First-principles data

compound  space group  method  remark  heat of formation [eV per atom]
HfSn2O6  P-31m  DFT (PBEsol)  -  -2.31
YLu2As3  I4/mmm  SevenNet-l3i5 (machine-learned potential)  -  -1.50
Co2Mg3  P-3m1, trigonal  DFT (PBEsol)  -  0.29
Cd5Sn3  P4/mmm, tetragonal  DFT (r2SCAN)  -  0.12
BaZnGa2  Cmcm, orthorhombic  MACE-MPA-0 (machine-learned potential)  -  -0.30
MgPtAu6  I4/mmm  DFT (r2SCAN)  -  -0.25
NaAgI6  P-1, triclinic  DFT (PBEsol)  -  -0.56
Cd2SnZn2Te5  Cc, monoclinic  DFT (r2SCAN)  -  -0.42
In4Al3As6Sb  R3m, rhombohedral  DFT (r2SCAN)  -  -0.42
Hg8SeTe7  Pmm2  MACE-MPA-0 (machine-learned potential)  -  -0.19
AlGaSSe2  Pmm2  DFT (PBEsol)  -  -0.71
W2TaS2Se2Te2  P3m1, trigonal  DFT (r2SCAN)  doubtful: it includes the strain energy of another functional's geometry  -0.55
Na2HCl  P4/mmm, tetragonal  DFT (PBEsol)  -  -0.96
Hf2ZrGe2  P4/mbm, tetragonal  DFT (PBEsol)  -  -0.80
LiAg2PCl6  R3, rhombohedral  rev-vdW-DF2  -  -0.85
In2Al3As3Sb2  Imm2, orthorhombic  OFR2  doubtful: it includes the strain energy of another functional's geometry  -0.32
Ni2In  Fd-3m, cubic  DFT (r2SCAN)  -  -0.02
Sr2RhFeSi2  P-4m2, tetragonal  GAM  -  -0.24
Ba2Ni4Sn3Bi  P-4m2, tetragonal  DFT (r2SCAN)  -  -0.34
Al3B3P4As2  P3m1, trigonal  DFT (r2SCAN)  -  -0.25
HfZn7  Fm-3m, cubic  hybrid DFT (HSE06)  -  -0.02
KTlBiH  P3m1, trigonal  PET-OMat-S (machine-learned potential)  -  -0.06
Sr3PtIn3Sn2  P-62m  mBEEF  doubtful: it includes the strain energy of another functional's geometry  -0.68
Ga3Al2N3Sb2  Cm  DFT (r2SCAN)  -  -0.37